Calculated properties

We ran r2SCAN ΔSCF on r2SCAN+rVV10 geometries on an F atom (bonded to C of the surface) of reacted ClF3 (split into ClF (with no bond to the surface), CH3F (with CH3 from the slab, with no bond to the surface) and F (on Si)) on a-SiO2 (4.1 Si-CH3/nm²) (θ = 0.69 nm⁻²) (remark: its lab check passed, but had no case like this; one small patch, and a learned potential made the glass; other products may be lower) and found that its EB(F 1s) (adsorbate-free surface E_vac = 0, calibrated to one experimental line) is 691.19 eV.

When an O atom (bonded to 2 Ga and 1 Zn; 3.87 Å from the defect) at interstitial H (charge -1; as a hydroxyl; nearest metals Zn at 2.5 Å, In at 2.7 Å, Ga at 2.8 Å, In at 2.8 Å and In at 3.0 Å) in amorphous 1:3:2 indium-gallium-zinc oxide is calculated with LAK on r2SCAN geometries (remark: such values missed their lab check; a learned potential made the glass; metals trap two of the electrons, and in HSE06 such forms are almost never as stable as charge +1; includes a lasting rearrangement of the glass), the ¹⁷O NMR quadrupolar coupling parameter C_Q is 4.97 MHz.